DFT results

HSE06 ΔSCF on r2SCAN+rVV10 geometries gives a surface Hf atom (bonded to 6 O, and to N of the adsorbate; 1.8 Å below the adsorbate-free surface's top heavy atom) beside intact adsorbed tBuNH2 on surface-hydroxylated m-HfO$_{2}$(-111) (2.3 OH_t and 2.3 OH_br per nm²) (areal coverage of 0.76 per square nanometer) (remark: its lab check passed, but had no case like this; its calibration, in a metal, may not carry over; less sure for a transition metal in a compound) a Hf 4f7/2 BE (vs. E$_{vac}$ of the adsorbate-free surface, one-point calibration to experiment) of 21.45 eV.